Calculated properties

At the DFT (r2SCAN) level, ZrTi3Ru4 (Pmmm) shows a plasma frequency of 4.69 eV, a rms Fermi velocity of 7.21 ×10⁵ m/s, a resistivity times mean free path of 16.4 ×10⁻¹⁶ Ω m², a lowest plasma frequency of 4.51 eV, a highest plasma frequency of 4.81 eV and a resistivity times mean free path along best axis of 15.6 ×10⁻¹⁶ Ω m².